Within transition-state theory on HSE06-D3(BJ)//r2SCAN+rVV10, the reaction Zr-O-H* + SiH3(NiPr2) → Zr-O-SiH3* + HNiPr2 (next cycle's ligand exchange; following O-H* + ZrCl4 → O-ZrCl3* + HCl and then O-ZrCl3* + H2O → O-ZrCl2(OH)* + HCl and then O-ZrCl2(OH)* + H2O → O-ZrCl(OH)2* + HCl and then O-ZrCl(OH)2* + H2O → O-Zr(OH)3* + HCl; the grafted Zr is bonded to one O and one OH of the surface) on α-cristobalite SiO2(101) surface with 4.9 single silanol groups/nm² (calculated in a cell of 1.63 square nanometers) (remark: r2SCAN+rVV10 missed its lab check on barriers; a higher saddle may lie on the way; the products lie above the transition state) is found to have a log10(k/s⁻¹) for barrier crossing from an intermediate at 100 °C of 7.7, a log10(k/s⁻¹) for barrier crossing from an intermediate at 200 °C of 8.5, a log10(k/s⁻¹) for barrier crossing from an intermediate at 300 °C of 9.0 and a log10(k/s⁻¹) for barrier crossing from an intermediate at 400 °C of 9.4.